First-principles data

## orthorhombic silver(I) sulfate, biaxial ε_∥ = -3%, (100) plane
r²SCAN results
remark: doubtful
hole mass (harmonic mean over directions): 1.486 m_e

## Gd3Cu3Sb4 [I-43d]
PBE+U results
lattice constant a: 9.671 Å